Calculated properties

When substitutional rhodium on the aluminum site (Rh_Al) in ordered AlSb0.5As0.5 (P-4m2, No. 115) (ordered alloy) is calculated with r²SCAN+rVV10, the net atomic charge of Rh from Bader analysis, defect charge state +2 is -0.23 e, the net atomic charge of Rh from Bader analysis, defect charge state +1 is -0.22 e, the net atomic charge of Rh from Bader analysis, defect charge state 0 is -0.24 e and the net atomic charge of Rh from Bader analysis, defect charge state -1 is -0.28 e.